Within r2SCAN meta-GGA, a C interstitial defect in AlN (total spin moment of 0 μB in the +2 charge state and 1 μB in the +1 charge state, with a metastable structure in the +2 charge state) (remark: this method missed its lab check) is found to have an E(2+/+) - E_VBM of 1.48 eV and an E_CBM - E(2+/+) of 3.43 eV.
Si-site Sb in alpha-quartz SiO2 (N↑ − N↓ equivalent to 0 μB at q = +1 and 1 μB at q = 0) was studied in HISS (remark: this method missed its lab check), where its E(+/0) - E_VBM equals 4.50 eV and its E_CBM - E(+/0) equals 4.47 eV.
Within HSE06 hybrid DFT, an oxygen divacancy in m-HfO2 (global-minimum configuration found for each charge state) (remark: its two charges lie on unlike sites or axes; not checked against measurements) is found to have an E(0/-) - E_VBM of 4.91 eV, a d(ET − EV)/dp, 0/-1 level of -1 meV/GPa and a pressure coefficient of EC − ε(0/-1) of 1 meV/GPa.
C-site Y in 4H-SiC (Wyckoff 2a site, 4-fold coordinated by Si, mean neighbour distance 1.89 Å) was studied in G0W0@r2SCAN + r2SCAN relaxation energies (remark: less sure for a partly filled d or f shell; the host's gap may be too narrow; not converged with the cell's size; not checked against measurements), where its E(2+/+) - E_VBM equals 2.15 eV.
Within HSE06 hybrid DFT, an Al interstitial defect in HfZrO4 in #4 (atomically ordered alloy) (remark: a lower state may be missing; a charge may not be stable; the host's gap may be too narrow; this method missed its lab check) is found to have an E(0/-) - E_VBM of 4.91 eV and an E_CBM - E(0/-) of 0.84 eV.
substrate-free 1L h-BN with one adsorbed Ti atom was studied in HSE06 hybrid DFT (remark: such values missed their lab check), where its E(2+/+) - E_VBM equals -1.12 eV, its absolute (+2/+1) transition level (vacuum level = 0) equals -7.69 eV, its E(+/0) - E_VBM equals 2.49 eV and its absolute (+1/0) transition level (vacuum level = 0) equals -4.08 eV.
Within r2SCAN+rVV10 + SOC, vanadium on Mo's site beside a vacancy of S in free-standing monolayer 2H-MoS2 (remark: such values missed their lab check) is found to have an E(-/2-) - E_VBM of 2.44 eV, an E_CBM - E(-/2-) of -0.72 eV and an absolute (-1/-2) transition level (vacuum level = 0) of -3.68 eV.
Pb on Sn's site in free-standing monolayer 1T-SnS2 was studied in rev-vdW-DF2 (remark: one charge is never the lowest in HSE06 (negative U); such values missed their lab check), where its E(2+/+) - E_VBM equals -0.21 eV, its E_CBM - E(2+/+) equals 1.70 eV, its absolute (+2/+1) transition level (vacuum level = 0) equals -7.16 eV, its E(+/0) - E_VBM equals -0.49 eV, its E_CBM - E(+/0) equals 1.98 eV and its absolute (+1/0) transition level (vacuum level = 0) equals -7.44 eV.
Within HSE06 hybrid DFT, the Ti adatom defect in free-standing monolayer MoSe2 (2H phase) (remark: such values missed their lab check) is found to have an E(2+/+) - E_VBM of 0.31 eV, an E_CBM - E(2+/+) of 1.67 eV, an absolute (+2/+1) transition level (vacuum level = 0) of -5.41 eV, an E(+/0) - E_VBM of 0.48 eV, an E_CBM - E(+/0) of 1.50 eV and an absolute (+1/0) transition level (vacuum level = 0) of -5.24 eV.
Within DD-r2SCAN, Li on Zn's site next to Zn on Ga's site in InGaZnO4 in P2/m (with its cations ordered, in its lowest form at each charge) (remark: not checked against measurements) is found to have an E(0/-) - E_VBM of 0.92 eV, a d(ET − EV)/dp, 0/-1 level of -24 meV/GPa and a pressure coefficient of EC − ε(0/-1) of 47 meV/GPa.
Within r2SCAN meta-GGA, atomic K incorporated interstitially in a-C:H ([H] = 36 at.%) (cell average, taking the minimum-energy configuration from each cell) (remark: not checked against measurements; the glass is a bond-switching model; charge or spin leaves the guest in some cells; an electronic state is unsure) is found to have an E(+/0) - E_VBM of 1.70 eV.
Y-site Zr in bixbyite Y2O3 (global-minimum configuration found for each charge state) was studied in DD-r2SCAN (remark: its two charges lie on unlike sites or axes; not checked against measurements), where its E(+/0) - E_VBM equals 5.86 eV, its d(ET − EV)/dp, +1/0 level equals 16 meV/GPa and its pressure coefficient of EC − ε(+1/0) equals 13 meV/GPa.
Within r2SCAN+rVV10, substitutional Ti on the Hf site in freestanding 1T-HfSe2 monolayer (remark: such values missed their lab check) is found to have an E(0/-) - E_VBM of 0.88 eV, an E_CBM - E(0/-) of 0.07 eV and an absolute (0/-1) transition level (vacuum level = 0) of -5.02 eV.
Within DD-r2SCAN, Ga-site Cu in beta-Ga2O3 (global-minimum configuration found for each charge state) (remark: not checked against measurements) is found to have an E(+/0) - E_VBM of 0.95 eV, a d(ET − EV)/dp, +1/0 level of -12 meV/GPa and a pressure coefficient of EC − ε(+1/0) of 57 meV/GPa.
Within DD-r2SCAN, a La-site vacancy in hexagonal La2O3 (N↑ − N↓ equivalent to 1 μB at q = -2 and 0 μB at q = -3) (remark: one charge is never the lowest (negative U)) is found to have an E(2-/3-) - E_VBM of 1.45 eV and an E_CBM - E(2-/3-) of 4.58 eV.
P_Se in free-standing monolayer GaSe was studied in r2SCAN+rVV10 + SOC (remark: such values missed their lab check), where its E(+/0) - E_VBM equals -0.01 eV, its E_CBM - E(+/0) equals 2.58 eV, its absolute (+1/0) transition level (vacuum level = 0) equals -6.07 eV, its E(0/-) - E_VBM equals 0.95 eV, its E_CBM - E(0/-) equals 1.62 eV and its absolute (0/-1) transition level (vacuum level = 0) equals -5.11 eV.
A Ru interstitial defect in wurtzite CdS was studied in DD-RSH-CAM (remark: a lower state may be missing; less sure for a partly filled d or f shell; this method missed its lab check), where its E(3+/2+) - E_VBM equals 0.34 eV, its E_CBM - E(3+/2+) equals 2.47 eV, its E(2+/+) - E_VBM equals 1.22 eV, its E_CBM - E(2+/+) equals 1.59 eV, its E(+/0) - E_VBM equals 2.75 eV and its E_CBM - E(+/0) equals 0.06 eV.
Within rev-vdW-DF2, an adatom of B on free-standing monolayer 2H-WS2 (remark: such values missed their lab check) is found to have an E(2+/+) - E_VBM of -0.72 eV, an E_CBM - E(2+/+) of 2.59 eV and an absolute (+2/+1) transition level (vacuum level = 0) of -6.65 eV.
Within DD-RSH-CAM, Ge-site W in cristobalite-like GeSe2 in #122 (remark: spin-orbit coupling matters here, and is left out; less sure for a partly filled d or f shell) is found to have an E(+/0) - E_VBM of 1.21 eV, an E_CBM - E(+/0) of 1.66 eV, an E(0/2-) - E_VBM of 2.01 eV and an E_CBM - E(0/2-) of 0.86 eV.
A Cu interstitial defect in ZrSiO4 in #141 was studied in r2SCAN with HSE06 band edges + a polaron self-interaction correction (remark: a lower state may be missing; less sure for a partly filled d or f shell; the carriers may be the host's own; a charge may not be stable; the host's gap may be too narrow), where its E(+/0) - E_VBM equals 5.34 eV and its E_CBM - E(+/0) equals 1.11 eV.
Within HSE06 hybrid DFT, K on Si's site in Si2ON2 in Cmc21 (remark: the host's gap may be too narrow) is found to have an E(2-/3-) - E_VBM of 3.54 eV and an E_CBM - E(2-/3-) of 3.05 eV.
an Y atom inserted into amorphous SiO2 (cell average, taking the minimum-energy configuration from each cell) was studied in DD-PBE0 on r2SCAN geometries (remark: not checked against measurements; a learned potential made the glass), where its E(+/0) - E_VBM equals 7.52 eV.
F-site H in rhombohedral YOF in #166 was studied in DD-RSH-CAM (remark: a charge may not be stable; the carriers may be the host's own; the host's gap may be too wide), where its E(0/-) - E_VBM equals 7.45 eV, its E_CBM - E(0/-) equals 1.07 eV, its E(-/2-) - E_VBM equals 7.61 eV and its E_CBM - E(-/2-) equals 0.91 eV.
Within r2SCAN meta-GGA, the Bi–vacancy pair in Ge (N↑ − N↓ equivalent to 1 μB at q = -2 and 0 μB at q = -3) (remark: depends on the cell's size; one charge would lose its carrier to a band; this method missed its lab check) is found to have an E(2-/3-) - E_VBM of 0.47 eV and an E_CBM - E(2-/3-) of -0.02 eV.